DFT results

Compound & Theory & Remark & D(0 K) [eV] \\
\hline
the gas-phase dissociation Si(iPr)4⁺ → Si(iPr)3 + iPr⁺ & ωB97M-V//ωB97X-D3(BJ) & not checked against measurements & 2.65 \\
fragmentation of gas-phase Ga(NCO)$_2$⁺ to NCO⁺ and neutral Ga(NCO) & ωB97M-V//ωB97X-D3(BJ) & not checked against measurements & 5.62 \\